Calculated properties

With DFT-LDA, we obtain for GaSbTa₂O₈ (No. 3) (remark: doubtful: it includes the strain energy of another functional's geometry) an E_mix (ref. SbTaO₄ and GaTaO₄, both Pnc2) of 27.89 meV/atom.